## rubidium chromium fluoride (Rb3CrF7) (space group No. 127)
r²SCAN+U shifted to the HSE06 gap results
refractive index at 589 nm (across c): 1.53
refractive index at 589 nm (along c): 1.56